Computed values

We ran DFT (PBE) on Ge2SnN4 (space group Pm) (remark: doubtful) and found that its direction-averaged hole mass m_h (harmonic mean) is 3.245 m₀.

We ran DFT (PBEsol) on TiO2 (space group P3_221) (-0.75% equibiaxial strain in (0001)) (remark: doubtful) and found that its direction-averaged hole mass m_h (harmonic mean) is 1.675 m₀. Experimentally, unstrained TiO2 (anatase, I41/amd) has a hole mass of 0.8 m_e (298 K).

We ran DFT (PBE) on ZnGeTi2O6 (space group R3) (-3% biaxial strain in the (0001) plane) and found that its direction-averaged hole mass m_h (harmonic mean) is 3.372 m₀, its energy difference ΔE with respect to the unstrained lattice is 16.08 meV per atom and its direction-averaged in-plane stress σ_ip (positive for tension) is -7.429 GPa.

We ran DFT (PBEsol) on WSeO6 (space group P2_1) (remark: doubtful) and found that its direction-averaged hole mass m_h (harmonic mean) is 1.976 m₀.

We ran DFT (LDA) on Al2SeS (space group R3m) and found that its direction-averaged hole mass m_h (harmonic mean) is 0.479 m₀.

We ran DFT (PBE) on anatase-type SnO2 (-4.5% (100) biaxial strain, out-of-plane dimension fixed) (remark: doubtful) and found that its direction-averaged hole mass m_h (harmonic mean) is 2.461 m₀.

When pyrochlore Y2Zr2O7 is calculated with r2SCAN+rVV10 (remark: doubtful), the direction-averaged hole mass m_h (harmonic mean) is 1.242 m₀.

When Be2ZnCd3S6 (space group P1) is calculated with DFT (PBEsol), the direction-averaged hole mass m_h (harmonic mean) is 0.428 m₀.